First-principles data

With vdW-DF-cx, we obtain for AgCu4Ru2 (space group R3m, No. 160) ((0001) biaxial strain, ε = +2.25%) a DOS within ~0.2 eV of EF of 0.892 states/eV per atom.

Calculations on ordered MgZnHf0.5Ti0.5Ir (space group P-4m2, No. 115) with r2SCAN+SOC yield an enthalpy of formation of -0.52 eV atom⁻¹.

With PBEsol+DMFT, we obtain for Fe3HfTa2 (space group P4/mmm, No. 123) a highest long-lived on-site d-electron moment in the paramagnetic (PM) phase of 0.792 Bohr magnetons, a maximum equal-time d-shell moment of 1.842 Bohr magnetons and a mass enhancement factor of 1.992.

Calculations on Ti3C2Si (space group P63/mmc) (at 6 GPa) with DFT-r2SCAN yield a dilatation ΔV/V of -2.876 %.